Simulation summary

Q: What does r²SCAN-D4//ωB97X-D3(BJ) give for the loss of Cl⁻ from CuCl(OH2) on gas-phase electron attachment to leave neutral Cu(OH2) (remark: not checked against measurements)?
A: The thermodynamic energy threshold E_thr at 0 K is 1.21 eV.

Task: estimate the HSE06 + Boltzmann transport with a constant relaxation time result for Bi2Ge3Te6 (R3m) (r2SCAN structure) (remark: the same calculation in r2SCAN missed its lab check on Hall coefficients for a constant mean free path; without dispersion, so weakly bound layers or chains may lie too far apart; its Fermi surface is small, so slight doping could change this greatly; it has a gap, or nearly one, in some functional, so may be no metal; this method found a gap on its coarse mesh, which may be false; a component's sign depends on the scattering that is assumed).
Answer: ordinary low-field Hall coefficient RH for B ∥ a at 295 K (negative for electrons) -923 ×10⁻¹⁰ m³/C, low-field ordinary Hall coefficient RH at 295 K for B ∥ c -151 ×10⁻¹⁰ m³/C and 295 K ordinary Hall coeff. (low field, avg. over directions, − for electrons, + for holes) -665 ×10⁻¹⁰ m³/C

Q: What does r²SCAN on r²SCAN+rVV10 geometries give for paired Al_Hf and V_O at the 180° DW on (100) in o-HfO2 (Pca2_1) (with the tetragonal pattern reversed and the polar layers in register, charge +1, defect at (0, 0, 0) and (-0.25, -0.25, 0.25) of the non-polar parent's cell, 3-fold O site, one defect per 51 Å² of wall, wall moving with oxygen crossing the cation plane) (remark: not checked against measurements)?
A: The barrier to domain-wall motion in the defect-free reference, same wall area is 0.090 eV.

Q: What does rev-vdW-DF2 give for an adsorbed Ir4 cluster on otherwise adsorbate-free wurtzite ZnO(10-10) (unreacted with the surface) (remark: the same calculation in r2SCAN+rVV10 missed its lab check; rests on an intact structure that is metastable against reacting with the surface; the flat form isn't level)?
A: The energy of the heaped or upright form less the flat-lying form is 0.24 eV.